compound & symmetry & case & theory & remark & result & experimental value \\
\hline
TaNbCo intermetallic & Fmmm, no. 69 & - & r²SCAN & - & V/N 15.3 Å³/atom & - \\
half-Heusler ScRhTe & - & - & HSE06 & - & calculated band-gap energy 1.00 eV & - \\
Hf$_{2}$Ta$_{2}$O$_{9}$ (hafnium tantalum oxide) & P$\bar{1}$, no. 2 & - & r²SCAN & - & D$_{calc}$ 10.73 g/cm^3; decomposition energy ΔE$_{d}$ (compound minus competing phases) 15 meV atom⁻¹; cohesive energy 7.57 eV atom⁻¹ & - \\
Mg$_{2}$VO$_{3}$ (magnesium vanadium oxide) & Cm, no. 8 & - & r²SCAN & - & D$_{calc}$ 4.29 g/cm^3; decomposition energy ΔE$_{d}$ (compound minus competing phases) 20 meV atom⁻¹; cohesive energy 5.48 eV atom⁻¹ & - \\
Ca$_{2}$CoRu$_{3}$B$_{4}$ (calcium cobalt ruthenium boride) & P$\bar{4}$m2, no. 115 & - & r²SCAN & - & ΔH$_{f}$ -0.38 eV atom⁻¹ & - \\
NaCu$_{2}$Ti$_{2}$Te$_{4}$ (sodium copper titanium telluride) & R3m, no. 160 & - & r²SCAN & - & V/N 24.3 Å³/atom & - \\
BaCu$_{2}$Sb$_{2}$ (barium copper antimonide) & P4/nmm, no. 129 & - & r²SCAN & - & D$_{calc}$ 7.14 g/cm^3; decomposition energy ΔE$_{d}$ (compound minus competing phases) -9 meV atom⁻¹; cohesive energy 3.53 eV atom⁻¹; DOS at the Fermi level 0.32 per eV per atom & - \\
MgTi$_{2}$Sn intermetallic & P4$_{2}$/mmc, no. 131 & - & r²SCAN & - & maximum on-site magnetic moment 0.13 μB; saturation magnetic polarisation J$_{s}$ 0.06 T; absolute spin polarisation at the Fermi level 3 %; energy gain of the FM state over the most stable alternative spin configuration 1 meV per magnetic atom & - \\
Na$_{2}$CrS$_{2}$ (sodium chromium sulfide) & Ibam, no. 72 & - & r²SCAN & - & D$_{calc}$ 2.53 g/cm^3; decomposition energy ΔE$_{d}$ (compound minus competing phases) 103 meV atom⁻¹; cohesive energy 3.39 eV atom⁻¹ & - \\
niobium(II) iodide (NbI$_{2}$) & I4/mmm, no. 139 & - & r2SCAN+rVV10 & - & ΔH$_{f}$ -0.53 eV atom⁻¹ & - \\
Ca$_{5}$Sb$_{3}$H & P6$_{3}$/mcm, no. 193 & - & PBE & - & V/N 26.8 Å³/atom & - \\
LaHfTa$_{2}$N$_{5}$ (lanthanum hafnium tantalum nitride) & Cmcm, no. 63 & - & PBE & - & modulus of elasticity in shear 122.8 GPa; modulus of elasticity 312 GPa & - \\
Ni$_{5}$Rh$_{4}$Pt intermetallic & I4$_{1}$/a, no. 88 & - & r²SCAN & - & magnetic moment per atom 0.85 μB/atom & - \\
tetragonal potassium azide & - & - & r²SCAN & - & D$_{calc}$ 2.06 g/cm^3; decomposition energy ΔE$_{d}$ (compound minus competing phases) -36 meV atom⁻¹; cohesive energy 4.00 eV atom⁻¹ & density = 2.04 g/cm³ (293 K) \\
TiSi$_{2}$C$_{3}$ & R3m, no. 160 & - & PBE & - & ΔH$_{f}$ -0.09 eV atom⁻¹ & - \\
Ti3Ta6C7Br2 & P3m1 & no spin & r2SCAN+rVV10 & - & D$_{calc}$ 10.51 g/cm^3; cohesive energy 7.67 eV atom⁻¹; DOS at the Fermi level 0.30 per eV per atom & - \\
RbAu$_{2}$SbP$_{2}$ & C2/c, no. 15 & - & r2SCAN+rVV10 & - & calculated band-gap energy 0.80 eV & - \\
LuIr$_{2}$B$_{2}$ (lutetium iridium boride) & P6$_{2}$22, no. 180 & - & r²SCAN & - & V/N 14.2 Å³/atom & - \\
K$_{2}$Ti$_{5}$O$_{8}$N$_{2}$ & Cm, no. 8 & - & r2SCAN+rVV10 & - & decomposition energy ΔE$_{d}$ (compound minus competing phases) 32 meV atom⁻¹; cohesive energy 6.27 eV atom⁻¹ & - \\
CaPt3P & P4/nmm & - & r2SCAN+rVV10 & - & V/N 17.4 Å³/atom & - \\
Li2CoOSe & Pmma & - & r²SCAN & - & maximum on-site magnetic moment 2.29 μB; saturation magnetic polarisation J$_{s}$ 0.00 T; energy gain of the FM state over the most stable alternative spin configuration -92 meV per magnetic atom & - \\
NaCuFe$_{2}$Se$_{4}$ (sodium copper iron selenide) & Cm, no. 8 & - & a study of an altermagnet's splitting in HSE06 (with r2SCAN's k-mesh correction) & from a coarse k-mesh & mean altermagnetic spin-splitting energy calculated with the HSE06 hybrid functional 0.099 eV & - \\
Gd5Mo2O12 & C2/m & - & PBE & - & magnetic moment per atom 0.00 μB/atom & - \\
LaPBr & C2/m, no. 12 & - & r2SCAN+rVV10 & - & D$_{calc}$ 4.75 g/cm^3; decomposition energy ΔE$_{d}$ (compound minus competing phases) 116 meV atom⁻¹; cohesive energy 4.83 eV atom⁻¹ & - \\